DFT results

HISS predicts that dangling bond on a Ge atom bonded to three Ge, with added OH, near the interface of Al2O3 on Ge(001) (0.3 Å into the Ge from interface 1, the upper (001) face of Ge against Al2O3) (remark: one site in one model; includes a wider rearrangement of the stack; the site was built around H, so may be tight; a lower structure may be missing; the passivant also bonds to other atoms; not checked against measurements) has an energy released on binding a free OH radical, EF at the VBM of Ge of 2.07 eV, a binding energy relative to an isolated OH radical (positive if bound), EF at the middle of the Ge gap of 2.53 eV and an OH binding energy vs. the free radical, positive when bound, EF at the Ge CBM of 3.00 eV.